Simulation summary

When FrKLuAgCl6 [F-43m, cubic] is calculated with TM, the volume is 28.9 Å³ per atom. When Sn2Ge5Te7 [R-3m, rhombohedral] (under uniaxial strain of +1% in the [0001] direction) is calculated with r2SCAN, the volume is 28.3 Å³ per atom. We ran PET-OMat-S (machine-learned potential) on Au3Ge [P63/mmc, hexagonal] and found that its volume is 18.2 Å³ per atom. When CaAg6Ge2 [P4/mmm, tetragonal] (biaxially strained by -2% in the (001) plane) is calculated with PET-OMat-S (machine-learned potential), the volume is 19.4 Å³ per atom. We ran LDA on SnHg2ZnTe4 [R3m, rhombohedral] and found that its volume is 34.9 Å³ per atom. When V4InAlC2 [P-6m2, hexagonal] (at 9 gigapascals) is calculated with PBEsol, the volume is 11.8 Å³ per atom. We ran PBEsol on Al6NP4As [P3m1, trigonal] (at 8 gigapascals) and found that its volume is 17.7 Å³ per atom. We ran PET-MAD-S 1.6 (machine-learned potential) on SrAu4In2 [I4/mmm, tetragonal] and found that its volume is 21.6 Å³ per atom.